Formula; Functional; Valence offset (film less substrate) [eV]; Conduction offset (film less substrate) [eV]
hexagonal molybdenum disulfide (0001) on top of tin dioxide (101); r²SCAN+rVV10 with HSE06 band edges; 2.31; 0.91
V2MoO8 (010) on top of rhombohedral molybdenum disulfide (0001); r²SCAN+rVV10 with HSE06 band edges; -1.97; -1.43
strontium nitride iodide (10-11) on top of magnesium germanium phosphide (110); r²SCAN+rVV10 with HSE06 band edges; -0.03; 0.69
magnesium indium sulfide (100) on top of mercuric fluoride (100); r²SCAN+rVV10 with HSE06 band edges; 1.89; 2.13